{"compound": "TeAs2", "space_group": "P-3m1", "system": "neutral vacancy on the Te sublattice (V_{Te}) (6-fold site), supercell of 63 atoms, under tellurium-rich conditions", "method": "DFT-LDA", "remark": "doubtful", "E_form [eV]": 1.76}